DFT (PBEsol) gives tetragonal PdPtSn4 [P4/mmm] a density of states within about 0.4 eV of the Fermi level of 0.421 states/eV per atom and an energy of mixing from PtSn2 and PdSn2 in the Fm-3m structure of 3.864 meV/atom.

r²SCAN+D3(BJ) gives a Sn substitutional on Al in tetragonal Rh4Al [I4/m] (dopant: Sn, 16.7%) a density of states within about 0.4 eV of the Fermi level of 0.903 states/eV per atom.

optPBE-vdW predicts that a Cl substitutional on Se (3-fold site) in rhombohedral SrMo6Se8 [R-3] (1/16 substitution) has a density of states within about 0.4 eV of the Fermi level of 0.380 states/eV per atom.

HSE06+D3(BJ) gives Bi substituting for Ta (site 3 of 4) in Ta4MoSe10 [Cm] (1 in 12) a density of states within about 0.4 eV of the Fermi level of 0.397 states/eV per atom.

DFT (LDA) predicts that Ge substituting for Si in A15 Nb3Si [Pm-3n] (1 in 8) has a density of states within about 0.4 eV of the Fermi level of 1.091 states/eV per atom.

r²SCAN+SOC predicts that a P substitutional on As (next to 6 Hf) in trigonal Hf3ZrBi2As2 [P3m1] (1/8 substitution) has a density of states within about 0.4 eV of the Fermi level of 0.287 states/eV per atom.

BEEF-vdW predicts that a neutral Zn-on-Al antisite in tetragonal Zn3Al [I4/mmm] (calculated in a cell of 32 atoms) has a density of states within about 0.4 eV of the Fermi level of 0.300 states/eV per atom.

hybrid DFT (HSE06) predicts that Mg substituting for Ag in a sheet of Ag2TcBr6 (1 in 8) (remark: doubtful: the cells may differ in a second way, such as a distortion that only some of them made, so their differences needn't come from the stated change) has a density of states within about 0.4 eV of the Fermi level of 0.409 states/eV per atom.

GAM gives a Sn substitutional on Mg in tetragonal Mg2WPd9 [P4/mmm] (1/8 substitution) a density of states within about 0.4 eV of the Fermi level of 0.583 states/eV per atom.

hybrid DFT (HSE06) gives cubic La3ScO [Pm-3m] a density of states within about 0.4 eV of the Fermi level of 0.755 states/eV per atom.

hybrid DFT (HSE06) gives a Ge substitutional on Sn (8-fold site) in monoclinic In5Ga2Sn4 [C2/m] (1/12 substitution) a density of states within about 0.4 eV of the Fermi level of 0.409 states/eV per atom.

DFT (r2SCAN) gives Ti2Nb2CN3 [P4/mmm] a density of states within about 0.4 eV of the Fermi level of 0.430 states/eV per atom.

DFT (r2SCAN) gives Ta6Nb2CN3 [P2/m] a density of states within about 0.4 eV of the Fermi level of 0.399 states/eV per atom.

hybrid DFT (HSE06) gives hexagonal Ti2Sn [P6_3/mmc] a density of states within about 0.4 eV of the Fermi level of 0.441 states/eV per atom.

hybrid DFT (HSE06) predicts that Sc7MoN8 [Fmmm] (close pair) has a density of states within about 0.4 eV of the Fermi level of 0.067 states/eV per atom.

HSE03 gives the neutral N interstitial in orthorhombic TaWMo2 [Imm2] (calculated in a cell of 36 atoms) a density of states within about 0.4 eV of the Fermi level of 0.393 states/eV per atom.

DFT (r2SCAN) predicts that a neutral missing Ti atom in orthorhombic TiCo3Al2 [Cmmm] (calculated in a cell of 36 atoms) (remark: doubtful) has a density of states within about 0.4 eV of the Fermi level of 0.385 states/eV per atom, a spin polarisation near the Fermi level of 36.60 %, a net spin moment of the cell of 3.711 μB and a largest spin moment on one atom of 0.818 μB.

PBEsol+SOC gives Mg4IrPdGe2 [P-6m2] a density of states within about 0.4 eV of the Fermi level of 0.201 states/eV per atom.

SG4 predicts that a neutral Ti-on-Al antisite in Ti2Al [P-62m] (36-atom cell) has a density of states within about 0.4 eV of the Fermi level of 0.871 states/eV per atom.

BEEF-vdW gives monoclinic Ca2RuCoSn4 [Pm] a density of states within about 0.4 eV of the Fermi level of 0.580 states/eV per atom.

LDA+U predicts that AmOBr [P4/nmm] (remark: doubtful) has a density of states within about 0.4 eV of the Fermi level of 0.001 states/eV per atom.

optB88-vdW gives a Se substitutional on C in Ti2GaC MAX phase [P6_3/mmc] (1/8 substitution) a density of states within about 0.4 eV of the Fermi level of 0.453 states/eV per atom.

DFT (LDA) predicts that tetragonal SrAgAl6 [P4/mmm] has a density of states within about 0.4 eV of the Fermi level of 0.278 states/eV per atom.

DFT (LDA) predicts that a Cl substitutional on O (next to 2 Cu) in orthorhombic Ca2CuO3 [Immm] (1/15 substitution) has a density of states within about 0.4 eV of the Fermi level of 0.160 states/eV per atom.

DFT (r2SCAN) predicts that a neutral Ga-on-Y antisite in Y2AgCu4Ga3 [P-4m2] (30-atom cell) has a density of states within about 0.4 eV of the Fermi level of 0.464 states/eV per atom.

TM gives monoclinic Ag3Br4Cl [Cm] a density of states within about 0.4 eV of the Fermi level of 0.432 states/eV per atom.

AM05 gives a B substitutional on Al in hexagonal Zr5AlSn3 [P6_3/mcm] (1/4 substitution) a density of states within about 0.4 eV of the Fermi level of 0.670 states/eV per atom.

BLYP gives rhombohedral Pd6Ga8Al [R-3] a density of states within about 0.4 eV of the Fermi level of 0.255 states/eV per atom.

DFT (LDA) predicts that monoclinic PtNi3Si4 [P2_1/m] has a density of states within about 0.4 eV of the Fermi level of 0.290 states/eV per atom.

DFT (LDA) predicts that Fe substituting for Ni (next to 1 Co, 1 Ge, 7 Ni and 4 Si) in CoNi7Si2Ge2 [Pm] (1 in 14) has a density of states within about 0.4 eV of the Fermi level of 0.582 states/eV per atom.

OFR2 predicts that an In substitutional on Si in trigonal Sc3Zn4Si2 [P31m] (1/6 substitution) has a density of states within about 0.4 eV of the Fermi level of 0.336 states/eV per atom.

HISS gives a neutral missing Bi atom in tetragonal Pd3Au4Bi [I4/mmm] (calculated in a cell of 32 atoms) a density of states within about 0.4 eV of the Fermi level of 0.293 states/eV per atom.